DFT results

r2SCAN run on trigonal NaLi2LaP2 [P-3m1, trigonal] finished: hole conductivity effective mass (directional harmonic mean) = 0.483 mₑ
PBEsol run on tetragonal Hf2Ir2Co2ZnIn [P-4m2, tetragonal] finished: reflectance (589 nm) = 51.39 %, refractive index at a wavelength of 589 nm = 3.356, k (589 nm) = 2.940, refractive index at a wavelength of 193 nm = 1.695
r2SCAN+rVV10+SOC run on tetragonal Sc4PtAuAg6 [I4mm, tetragonal] finished: average DOS within approximately ±0.4 eV of the Fermi level = 0.394 states/eV per atom
TM run on orthorhombic Ag7Cu [Fmmm, orthorhombic] finished: average DOS within approximately ±0.2 eV of the Fermi level = 0.277 states/eV per atom
PET-MAD-S 1.6 (machine-learned potential) run on monoclinic Rb4BeAsP [Cm, monoclinic] finished: formation energy per atom = -0.51 eV atom⁻¹
PBEsol run on tetragonal BaSr2AlO4F [I4/mcm, tetragonal], -0.8% biaxial strain in the (110) plane finished: volume per atom = 14.4 Å³ per atom
revTPSS run on cubic Zr3Ga [Pm-3m, cubic] finished: formation energy per atom = -0.39 eV atom⁻¹
HSE06+D3(BJ) run on triclinic C6H6N2O2Te [P-1, triclinic], at 1.5 GPa (remark: doubtful) finished: hole conductivity effective mass (directional harmonic mean) = 1.848 mₑ
HSE06 run on tetragonal Au5AgSb [P4/mmm, tetragonal], -3% biaxial strain in the (100) plane finished: average DOS within approximately ±0.2 eV of the Fermi level = 0.299 states/eV per atom
PBEsol run on rhombohedral Ta7Ni6 [R-3m, rhombohedral] finished: average DOS within approximately ±0.4 eV of the Fermi level = 0.933 states/eV per atom
HSEsol run on Pt4MgGa5 [Cm], -1% uniaxial strain along [001] finished: average DOS within approximately ±0.2 eV of the Fermi level = 0.208 states/eV per atom, strain-induced change in total energy = 0.772 meV per atom, longitudinal stress in uniaxial tension (+) or compression (−) = -1.522 GPa
MACE-MPA-0 (machine-learned potential) run on orthorhombic Ca3CdO4 [Pmmm, orthorhombic] finished: Voigt–Reuss–Hill shear modulus = 64.03 GPa, polycrystalline Young's modulus (Hill) = 160.1 GPa, ν (Hill average) = 0.250, polycrystalline longitudinal elastic wave velocity vl = 6.598 km s⁻¹, vt (polycrystal) = 3.809 km s⁻¹, ΘD (elastic) = 523.0 K